According to r2SCAN+rVV10, monoclinic SnK2Cl6 has an elastic tensor component C44 of 10.4 GPa, an elastic tensor component C55 of 10.5 GPa, an elastic tensor component C66 of 5.0 GPa, an elastic tensor component C15 of 0.8 GPa, an elastic tensor component C25 of -0.1 GPa and an elastic tensor component C35 of -1.5 GPa. According to r2SCAN, TaO2 (space group I41/a) has an elastic tensor component C16 of -0.4 GPa. At the r2SCAN level, Ta3ZrN6 (space group P21/m) shows an elastic tensor component C44 of 159 GPa, an elastic tensor component C55 of 146 GPa, an elastic tensor component C66 of 112 GPa, an elastic tensor component C15 of 24.9 GPa, an elastic tensor component C25 of -11.5 GPa and an elastic tensor component C35 of 6.2 GPa. At the r2SCAN level, Sc2CO (space group Pmmn) shows an elastic tensor component C11 of 359 GPa, an elastic tensor component C12 of 90.4 GPa, an elastic tensor component C13 of 68.2 GPa, an elastic tensor component C22 of 369 GPa, an elastic tensor component C23 of 91.7 GPa and an elastic tensor component C33 of 338 GPa.